DFT results

Compound  System  Theory  Remark  Result
oxidation by aqueous H$_2$O$_2$ of the Si–Si bond in silicon modeled as a SiH(SiH$_3$)F–SiH$_3$ cluster  3 extra explicit H2O, [etchant] = 1 M, multistep oxidation pathway  DLPNO-CCSD(T)/CBS//B3LYP-D4 plus ωB97M-V/SMD solvation  this method missed its lab check; in ωB97M-V/SMD it lies below a neighboring minimum, so is no barrier from that side  G(TS1) − G(separated reactants) for Si–O bond formation with H transfer at 25 °C 54.0 kJ/mol
a-In–Ga–Zn–O with cation ratio In:Ga:Zn = 10:1:1  O atom (bonded to 2 In and 1 Ga; 1.96 Å from the defect) at interstitial H (charge -1; as a hydroxyl; nearest metals In at 2.6 Å, Ga at 2.7 Å, In at 2.7 Å, In at 3.1 Å and Zn at 3.2 Å)  r²SCAN  such values missed their lab check; a learned potential made the glass; metals trap two of the electrons, and in HSE06 such forms are almost never as stable as charge +1; includes a lasting rearrangement of the glass  C_Q(¹⁷O) 3.45 MHz; quadrupolar asymmetry parameter η$_Q$ 0.61
corundum (Al$_2$O$_3$)  point defect P$_\text{Al}$, μ$_{tot}$(q = +1) = 1 μB, μ$_{tot}$(q = 0) = 0 μB  r²SCAN  one charge is never the lowest (negative U)  configuration-coordinate difference ΔQ between the q = +1 and q = 0 equilibrium geometries 1.57 amu^½ Å; max. atomic displacement, +1/0 0.14 Å
interstitial F in amorphous In-Ga-O with an In/Ga atomic ratio of 1/5  averaged across sites, E$_F$ at the CBM, relative to half the F$_2$ energy  r²SCAN  a learned potential made the glass; not checked against measurements  formation energy at charge -1 -3.33 eV
amorphous HfO$_2$ surface bearing 6.7 OH groups per nm²  reaction OH* + CF3C2H4SH → C3H4F3S* + H2O, lateral cell area 1.19 nm², under 10 Pa of gas  transition-state theory on rev-vdW-DF2//r2SCAN+rVV10  this method missed its lab check on sticking probabilities; one patch of a glass that a learned potential made; the product can fall back, so it assumes a further step that takes 1 s; with estimated vibrations  log10(net TOF / s⁻¹) at 150 °C, without competing reactions -6.3; log10(net TOF / s⁻¹) at 250 °C, without competing reactions -5.1; log10(net TOF / s⁻¹) at 350 °C, without competing reactions -3.9; log10(net TOF / s⁻¹) at 450 °C, without competing reactions -3.0
amorphous In-Ga-O with In:Ga = 3:1  In atom (bonded to 5 O; to 6 O without the defect; 2.41 Å from the defect) at an O vacancy holding one H (charge -1; as H on metal; the missing O was bonded to 2 In and 2 Ga; nearest metals Ga at 2.0 Å, In at 2.2 Å, In at 2.4 Å, Ga at 2.5 Å and Ga at 3.3 Å)  r²SCAN  such values missed their lab check, which had only other elements; a learned potential made the glass; it may ionize in a larger cell; metals trap two of the electrons, and in HSE06 such forms are almost never as stable as charge +1; includes a lasting rearrangement of the glass  ¹¹⁵In C_Q 332 MHz; quadrupolar asymmetry parameter η$_Q$ 0.85
gas-phase ion-pair formation e⁻ + 1-C6H12 → nPr⁺ (rearranged) + allyl⁻ + e⁻  parent molecule: 1-hexene, allyl: allyl radical  r2SCAN-D4//ωB97X-D3(BJ)  not checked against measurements  thermodynamic threshold energy at 0 K 9.57 eV
trifluoroacetylacetone (enol) adsorbed on bare Ru(0001)  non-dissociative adsorption, θ = 0.99 nm⁻²  r2SCAN+rVV10  -  shortest adsorbate–surface C–Ru distance 2.19 Å; shortest adsorbate–surface O–Ru distance 2.13 Å; largest-magnitude change in C-O bond length on adsorption (signed) 0.144 Å; largest adsorption-induced change in C-C bond length 0.125 Å; largest-magnitude change in C-H bond length on adsorption (signed) 0.027 Å
decomposition of surface-bound MoO$_2$Br$_2$ to surface-bound MoOBr$_2$ and O on Mo(110) already carrying 6.2 O adatoms per nm²  A = 1.12 nm²  harmonic transition-state theory on rev-vdW-DF2  this method missed its lab check on clean surfaces' barriers; the layer rearranges into a higher form than its reference, and a lower one may exist; it may split as it lands; may be too fast, as any rise to the separated fragments isn't counted  log10 k$_{fwd}$ (s⁻¹) at 200 °C 7.1; log10 k$_{fwd}$ (s⁻¹) at 300 °C 8.1; log10 k$_{fwd}$ (s⁻¹) at 400 °C 8.8
gas-phase ion-pair formation e⁻ + B(O)Me → BO⁻ + CH3⁺ + e⁻  -  PBE0-D3(BJ)//ωB97X-D3(BJ)  not checked against measurements  thermodynamic threshold energy at 0 K 12.45 eV
β-Si$_3$N$_4$(0001) surface with 6.0 NH$_2$ groups and 6.0 NH groups per nm²  etch step (*N)2(*NH)Si(OH) + HF(g) → (*N)(*NH)SiF(OH) + *NH (HF breaking the Si-N back bond (to *N)), in-plane cell area of 1.50 nm²  RPBE//r2SCAN+rVV10  not checked against measurements  binding energy of the reactant to the surface (negative if bound) -0.39 eV; E$_{rxn}$ (product minus isolated reactants) 0.41 eV; reaction energy ΔE at the best site identified (product minus isolated reactants) 0.22 eV
F on O's site in a stack of amorphous HfO2 between Pt(111) electrodes  9.0 Å from the electrode's outer plane at interface 1, in the amorphous HfO2, at a site bonded to 4 Hf, 9.9×10¹³ per cm²  LAK  one site in one model; includes a wider rearrangement of the stack; run without spin; not checked against measurements  formation energy with the electron reservoir at the electrode Fermi level and F$_2$ and O$_2$ molecules as the atomic reservoirs -1.09 eV